Computed values

compound  space group  system  theory  lattice constant a [Å]  mean distance from the doped site to its 4 nearest neighbours [Å]  change in volume per atom [%]
AgBC4N4  P-43m, no. 215  Y_Ag, sublattice concentration 1/4  DFT (PBEsol)  5.715  2.251  1.384